Calculated properties

With transition-state theory on optB88-vdW//r2SCAN+rVV10 (no better than guessing on published processes), we obtain for the initial uptake of bis(ethylcyclopentadienyl)ruthenium after the inhibitor butylphosphonic acid (100 Pa; a layer with a one-molecule gap in each cell wherever it stays, which leaves SiOCH with none) on bare TiN(100) versus methylated amorphous SiO2 (a model of SiOCH), with 2.8 Si-CH3 and 1.4 OH per nm² (partial pressure of the precursor: 10 Pa) (remark: r2SCAN+rVV10 missed its lab check on sticking probabilities; first steps on ideal surfaces, not a film's selectivity; one patch of a glass that a learned potential made; the limits are for a further step that takes 1 s or no time; the slab may have a lower form; this approach missed its lab check on selectivity; uptake on SiOCH may be too high; uptake on TiN(100) may be too low) a lower limit of log10 of the uptake rate on TiN(100) over that on SiOCH (150 °C) of -60.2 and a upper limit of log10 of the uptake rate on TiN(100) over that on SiOCH (150 °C) of -56.6.